scalar-relativistic MP2 run on free pair of neutral oxygen and neon atoms, lowest potential curve found, separated-atom asymptote set to zero (remark: not checked against measurements) finished: interaction potential at an internuclear distance of 0.7 Å = 65.60 eV, interaction potential at an internuclear distance of 0.8 Å = 37.66 eV, interaction potential at an internuclear distance of 0.9 Å = 22.51 eV, interaction potential at an internuclear distance of 1 Å = 14.12 eV, interaction potential at an internuclear distance of 1.1 Å = 9.347 eV, interaction potential at an internuclear distance of 1.2 Å = 6.579 eV
PBEsol run on Mo in No. 229, kink in the step along [001] on the (110) surface, calculated on vicinal (10 5 -1) with 6.6 Å wide terraces and a kink–kink distance of 7.8 Å, no reconstruction finished: E_kink(unrelaxed) − E_kink(relaxed) = 47 meV, broken-bond count per kink (kinked minus straight step, neighbour cut-off 3.25 Å) = 1